DFT results

Calculations on a free-standing (-111) film of 6 cation layers cut from monoclinic (P21/c) Hf0.5Zr0.5O2 (Hf and Zr in alternate planes, bare, doped with 2 Dy for Hf and 1 O vacancy per 44 Å² cell, dopants in the outermost cation layer) with r²SCAN+rVV10 (remark: not checked against measurements) yield a solution energy per dysprosium atom from bixbyite Dy$_{2}$O$_{3}$, releasing monoclinic HfO$_{2}$ of -0.363 eV per Dy and a ΔE$_{vac}$(doped) − ΔE$_{vac}$(undoped) with ΔE$_{vac}$ taken as dopant-side face minus far face of -1.08 eV.
Calculations on the N–Si complex (NO–SiHf) in hafnon (hafnium orthosilicate) (charge +1, atom: N with 1 O at 1.52 Å and 2 Si at 1.80 to 1.86 Å, part of the defect) with r2SCAN yield a ground-state Bader charge of N of -1.25 e.
With optB86b-vdW, we obtain for a parallel bilayer of GaS in AbbA AbbA stacking (at -2% biaxial strain, sites lettered from the bottom, anions in capitals) (remark: not checked against measurements) a relative stacking energy (AbbA BccB set to zero) of 59.38 meV per unit cell and an interlayer separation measured between the facing planes of atoms of 3.719 angstrom.
Calculations on a ferroelectric Pca2_1 Hf$_{0.5}$Zr$_{0.5}$O$_{2}$(111) film sandwiched between Ru(0001) electrodes under short-circuit conditions (6 cation planes thick, ordered alloy, hcp Ru strained to fit the film, abrupt single-domain model, polarization counted from cubic fluorite, with Pt in place of the metal of the electrode's first plane at its top interface, polarized away from the top interface, at the interface that the polarization points toward) with r²SCAN+rVV10 (remark: not checked against measurements) yield a distance along the interface normal from the film's last cations to the 1st electrode layer of 2.83 angstrom, a Δz$_{buckling}$ (first electrode layer) of 0.17 angstrom, a σ$_{Bader}$ (electrode half next to the interface) of -0.76 e/nm², an average atoms-in-molecules (AIM) charge q(O) of the film's outermost oxygen of -1.27 e and a maximum vertical offset Δz of the film's O from its outermost cations (positive toward the electrode) of 0.81 angstrom.
With r2SCAN, we obtain for an O atom (bonded to 4 Ga; 2.47 Å from the defect) at an O vacancy with one H 2.9 Å away (charge -1; as H on metal; the missing O was bonded to 3 Ga; the metals nearest to the vacant site are Ga at 1.3 Å, Ga at 1.6 Å, Ga at 2.6 Å, Ga at 3.5 Å and Ga at 3.5 Å) in amorphous Ga$_{2}$O$_{3}$ (a-Ga$_{2}$O$_{3}$) (remark: not checked against measurements; a learned potential made the glass; metals trap two of the electrons; without the cell's charged background, about 0.2 eV higher per unit of positive charge; with the core hole its sign may differ) an initial-state O 1s core-level binding energy shift relative to the O average in the defect-free film of 0.46 eV and an initial-state ΔBE(O 1s) vs. the same atom without the defect of -0.34 eV.
Calculations on Li diffusing by the vacancy mechanism in molybdenum mononitride (Pnma) (Mo-site substitution plus Mo vacancy, b < c < a cell convention) with RPBE on r²SCAN geometries (remark: the same calculation in r2SCAN missed its lab check; the perfect host can distort, which makes this less sure; a structure wasn't relaxed in its final electronic state) yield an activation energy of diffusion at a fixed vacancy concentration of 2.45 eV.
With r2SCAN, we obtain for tantalum trialuminide (I4/mmm) (D0₂₂ structure, P = 8 GPa held constant, shear system (001)[010], other stresses relaxed, stress and strain taken relative to the state at pressure) a lowest phonon frequency at 14% shear strain (small-supercell wavevectors, translational modes excluded, negative if imaginary) of 2.98 THz and a lowest phonon frequency at 21% shear strain (small-supercell wavevectors, translational modes excluded, negative if imaginary) of 1.12 THz.
With r²SCAN+rVV10, we obtain for a Zr atom (in C9H17N2Zr; bonded to 2 N and 5 C, and to 2 O of the surface) of the adsorbed product of the step O-H* + ZrCp(NMe2)3 → O-Zr(C5H5)(NMe2)2* + HNMe2 on monoclinic HfO$_{2}$($\bar{1}$11) hydroxylated to 2.3 bridged and 2.3 terminal OH groups/nm² (surface coverage 0.76 nm⁻²) (remark: the product may have lower forms) a minimum Zr–N bond length of 2.24 angstrom, a Zr-N bond length (max) of 2.27 angstrom, a minimum Zr–C bond length of 2.59 angstrom, a Zr-C bond length (max) of 2.62 angstrom, a shortest Zr–O_surf bond distance of 1.95 angstrom and a Zr-O bond length to surface (max) of 2.23 angstrom.
Calculations on the Hf–Si complex (HfGe–SiGe) in α-quartz germania (P3$_{1}$21) (defect charge of 0) with r2SCAN yield a Bader atomic charge at a single O site (distance to defect centre: 4.6 Å) of -1.26 e.
Calculations on Si_Ga-doped α-Ga$_{2}$O$_{3}$ (R-3c) at 3.12% Ga-site occupancy (1.3×10^21 cm^-3) (periodic array of neutral dopants, at the undoped r2SCAN lattice, site symmetry 3) with r2SCAN (remark: not checked against measurements) yield an avg. NN bond length at the Si atom of 1.830 angstrom, a shortest Si nearest-neighbor distance of 1.769 angstrom, a max. Si NN distance of 1.892 angstrom, a deviation of the silicon position from the ideal site of 0.12 angstrom and an average bond length of the replaced host atom before doping of 1.999 angstrom.
With LAK on r²SCAN geometries, we obtain for an O atom (of a hydroxyl; neighbours In at 2.14 Å (which has 5 O), In at 2.37 Å (6 O), In at 2.43 Å (5 O); H at 0.986 Å; 0.99 Å from the defect) at interstitial H (charge +1; as a hydroxyl; nearest metals In at 2.5 Å, In at 2.6 Å, In at 2.8 Å, In at 2.9 Å and Ga at 3.1 Å) in a-In–Ga–Zn–O with cation ratio In:Ga:Zn = 2:3:1 (remark: such values missed their lab check; a learned potential made the glass) an oxygen-17 quadrupolar coupling C_Q of -5.17 MHz and a η$_{Q}$ of 0.36.
Calculations on the etch step SF6(g) → F (on 3 Co) + SF5 (on 2 Co), where the SF5 is held only through its F, with no bond from its S to the surface (SF6 breaking its S-F bond) on clean (0001) surface of cobalt (surface unit cell of 0.84 nm²) with r²SCAN+rVV10 (remark: not checked against measurements) yield a ΔE$_{ads}$ before reaction (negative if bound) of -0.28 eV and an E(product) − E(separated reactants) of -2.66 eV.
Calculations on Cu at a substitutional site (CuGe) in diamond-cubic germanium (Fd$\bar{3}$m) (at the measured lattice, charge -1, spin 1, about C3v symmetry, nucleus: Ge with 4 Ge at 2.45 to 2.46 Å, 8.0 Å from the atom with the most spin, mean of 6 alike) with HSE06 (remark: the ground state is unsure; probably depends on the cell's size; sensitive to the k-mesh) yield a ∫(ρ↑ − ρ↓) dV over the atom's Voronoi cell of 0.016 electrons, a s contribution to the site's PAW-sphere spin magnetisation of 0.001 electrons, an atomic p spin population ρ$_{p}$ (PAW sphere) of 0.010 electrons and a d-projected spin magnetization within the atom's PAW sphere of 0.001 electrons.
Calculations on one Pb atom on free-standing monolayer 1H-MoSe2 with one Se vacancy in the upper face with r²SCAN+rVV10 (remark: this method missed its lab check) yield an energy at the most stable site relative to an adatom on the pristine sheet of -2.38 eV and an energy of the penetration transition state referenced to the adatom on the pristine sheet of 4.18 eV.
Calculations on a surface Ti atom (bonded to 5 N, and to Cl of the adsorbate; level with the adsorbate-free surface's top heavy atom; one of 4 alike) beside intact adsorbed WCl5 on pristine TiN (100) facet (surface coverage 0.86 nm⁻²) with PBEsol ΔSCF on r²SCAN+rVV10 geometries (remark: its lab check passed, but had no case like this; its calibration, in a metal, may not carry over) yield a binding energy of the Ti 2p3/2 photoemission line (zero at the Fermi level, calibrated using one measured line) of 454.82 eV.
Calculations on a surface Al atom (bonded to 5 Al, and to C of the adsorbate; 0.4 Å above the adsorbate-free surface's top heavy atom) beside reacted Mo(CO)6 (split into C6MoO5 (on Al) and O (on Al)) on adsorbate-free Al(111) (surface coverage 0.91 nm⁻²) with r²SCAN+rVV10 (remark: other products may be lower) yield a d$_{min}$(Al–Al) of 2.76 angstrom, a maximum Al–Al bond length of 2.99 angstrom and an aluminum–carbon bond distance to the adsorbate of 1.94 angstrom.
With r²SCAN on r²SCAN+rVV10 geometries, we obtain for a surface O atom (bonded to Si, and to Si of the adsorbate; 0.3 Å below the adsorbate-free surface's top heavy atom) beside the adsorbed product of the step O-Si(OEt)3* → O-SiH(OEt)2* + MeCH=O (earlier: Si(OEt)4 binds at O-H and loses OEt as EtOH) on SiO$_{2}$(101) (α-cristobalite, single SiOH: 4.9 nm⁻²) (surface coverage 0.61 nm⁻²) (remark: the product may have lower forms) a ground-state Bader charge of O of -1.63 e and a final-state Bader charge of O, including the core-hole charge of -0.91 e.
With HSE06 on r²SCAN geometries, we obtain for Zn$_{2}$SnO$_{4}$ (P$_{4122}$) with 6.25% Ta substitution for Zn (1.5×10²¹ cm⁻³) (periodic neutral impurity centers of point group 1, first coordination shell of 6 O, pristine r2SCAN lattice vectors, non-SOC calculation) (remark: not checked against measurements) a calculated average energy above E$_{V}$ of the second-lowest minority-spin defect band in the gap of 2.47 eV, a calculated lowest energy of the second-lowest minority-spin intragap impurity band above the VB edge of 2.13 eV, a calculated upper edge of the second-lowest minority-spin in-gap impurity band relative to the VBM of 2.56 eV, a filling of the second-lowest minority-spin impurity band in the gap of 100 %, a Ta site projection of the second-lowest impurity band in the minority-spin gap of 6 % and a 2nd-lowest minority-spin in-gap IB weight on Ta's neighbors of 28 %.
With r²SCAN-D4//ωB97X-D3(BJ), we obtain for the gas-phase dissociative electron attachment e⁻ + Ge(dmae)2 → Ge(dmae) + dmae⁻ (dmae: 2-dimethylaminoethoxo) (remark: not checked against measurements) a 0 K thermochemical threshold energy of 2.23 eV.
Calculations on an O atom (bonded to 1 In, 1 Ga and 1 Zn at 1.84 to 2.08 Å) in a-In–Ga–Zn–O with cation ratio In:Ga:Zn = 1:4:1 (no defects, quench #3) with HSE06 on r²SCAN geometries (remark: such values missed their lab check; a learned potential made the glass) yield an oxygen-17 quadrupolar coupling C_Q of 4.84 MHz.
Calculations on Ti_i in amorphous HfAl$_{2}$O$_{5}$ (q = 0, cell-to-cell mean) with r2SCAN (remark: a learned potential made the glass; an electronic state is unsure) yield a Bader charge of Ti at the start of migration of 1.42 e, a M$_{tot}$ at the migration IS of 1 μB, a distance from Ti to its nearest atom at the start of migration of 2.00 angstrom and a lattice strain energy of the amorphous network before the migration jump of 3.91 eV.
Calculations on Cr substituting for Ti (CrTi) in tetragonal STO (charge +2, atom: O with 1 Cr at 1.71 Å, 1 Ti at 2.21 Å and 4 Sr at 2.78 to 2.84 Å, 1.7 Å from the defect) with HSE06 ΔSCF on r²SCAN geometries (remark: such values missed their lab check; metastable, as the same atoms form a lower defect) yield an O 1s core-level shift relative to the same site in the perfect crystal of 1.15 eV and an O 1s core-level binding energy shift relative to the average over O sites in the perfect crystal of 1.16 eV.
With PBE0-D3(BJ) on r²SCAN+rVV10 geometries, we obtain for one Kr atom in non-crystalline InGaZnO$_{4}$ (site of lowest insertion energy in one supercell, nearest atom of the unperturbed glass 2.09 Å from its center, tightest contact Kr–O 2.74 Å) (remark: not checked against measurements; a learned potential made the glass; bonds of the glass change) a dissolution energy (referenced to the free gas, negative if favorable) of 2.18 eV.
Calculations on the O interstitial near the SiO$_{2}$/Si(001) interface (model 2) (5.7 Å inward from interface 2 in amorphous SiO$_{2}$, bonded to 1 O + 1 Si at q = 0 and to 2 Si at q = -2) with HISS (remark: one site in one model; shallow levels aren't counted) yield a stable charge state at the Si VBM of 0.00 e and a stable charge state with the Fermi level at the conduction band minimum of Si of -2 e.
Calculations on O at a vacancy of Cu near Cu on Al's site in Cu$_{2}$Al$_{3}$ (P$\bar{3}$m1) (on one Al 2d site) with PBEsol (remark: not checked against measurements) yield a formation energy relative to that of interstitial O next to a vacancy of Al, vacancy on the 2d Al site of -1.30 eV.
With transition-state theory with Eckart tunneling on PW6B95-D3(BJ)//ωB97X-D3(BJ), we obtain for the homogeneous gas reaction in which HfF$_{4}$ and SiH$_{2}$I$_{2}$ swap ligands to yield HfF$_{3}$I and SiH$_{2}$FI (remark: not checked against measurements) a log10 of the bimolecular rate constant in cm³/(molecule·s) at 100 °C (high-pressure limit) of -18.7, a log10 of the bimolecular rate constant in cm³/(molecule·s) at 200 °C (high-pressure limit) of -17.8, a log10 of the bimolecular rate constant in cm³/(molecule·s) at 300 °C (high-pressure limit) of -17.3 and a log10 of the bimolecular rate constant in cm³/(molecule·s) at 400 °C (high-pressure limit) of -16.8.
Calculations on the loss of one Cl atom from adsorbed RhCl3 to the Rh(111) surface, leaving RhCl2* and Cl*, at a zinc precoverage of 15.9 atoms per nm² (lateral cell area: 1.01 nm²) with RPBE//rev-vdW-DF2 (remark: no saddle, as the path falls straight to the products; a reactant or product has no intact minimum) yield an apparent activation energy along the proposed path, relative to the reactant in the gas phase of -0.79 eV.
With HSE06, we obtain for a regular In-O bond near the interface of Al2O3 on cation-terminated In0.5Ga0.5As(001) (0.5 Å into the amorphous Al2O3 from interface 1, the upper cation-terminated (001) face of In0.5Ga0.5As against Al2O3, total charge 0, reaction: among the atoms of In-O + H2, a step that breaks As-In, As-In, Ga-O, In-O and H-H and forms In-O, In-O, Ga-H and O-H) (remark: one path at one site in one model; a more direct path may be much lower; not checked against measurements) a transition-state energy relative to the isolated neutral site and gas-phase H$_{2}$ of 1.13 eV.
Calculations on a Ga atom (bonded to 4 O; 3.57 Å from the defect) at interstitial H (charge -1; as H on metal; nearest metals Ga at 1.6 Å, Ga at 2.5 Å, Ga at 2.9 Å, Ga at 3.0 Å and Ga at 3.2 Å) in amorphous Ga-Zn oxide (Ga:Zn = 2:1) with r2SCAN (remark: not checked against measurements; a learned potential made the glass; usually not the lowest form at this charge; without the cell's charged background, about 0.2 eV higher per unit of positive charge; with the core hole its sign may differ) yield an initial-state Ga 1s core-level binding energy shift relative to the Ga average in the defect-free film of 0.47 eV and an initial-state ΔBE(Ga 1s) vs. the same atom without the defect of 0.03 eV.
With rev-vdW-DF2 with HSE06 band edges, we obtain for interstitial Pd in alpha-GeSe (Pnma) (with the pure elements as reservoirs) (remark: a lower state may be missing; not checked against measurements) a formation energy (E$_{F}$ = E$_{g}$/2) of 0.41 eV and an energetically most favorable charge state, Fermi level halfway between VBM and CBM of 0.00 e.
With r2SCAN, we obtain for an In atom (with a share of the trapped electrons; neighbours O at 2.15, 2.23, 2.25 and 2.37 Å; nearest metal In at 3.02 Å; 3.83 Å from the defect) at interstitial H (charge -1; as a hydroxyl; nearest metals In at 2.6 Å, In at 2.8 Å, In at 2.8 Å, In at 2.8 Å and In at 3.2 Å) in a-In-Zn-O (cation ratio In:Zn = 2:1) (remark: such values missed their lab check, which had only other elements; a learned potential made the glass; it may ionize in a larger cell; metals trap two of the electrons, and in HSE06 such forms are almost never as stable as charge +1; includes a lasting rearrangement of the glass) a quadrupole coupling constant C_Q of ¹¹⁵In of -164 MHz and a η$_{Q}$ of 0.65.
With r2SCAN, we obtain for a Si vacancy near the interface of SiO2 on 4H-SiC(1-100) (1.1 Å into the 4H-SiC from interface 2, at a site bonded to 3 C + 1 O) (remark: one site in one model; includes a wider rearrangement of the stack; its rebonding leaves an atom further out short of a bond; not converged with the cell's size; a broken-symmetry spin state; the same calculation in HSE06 missed its lab check) a U_eff = E(q+1) + E(q−1) − 2E(q) at q = -2 of 0.57 eV and a U_eff = E(q+1) + E(q−1) − 2E(q) at q = -3 of 1.01 eV.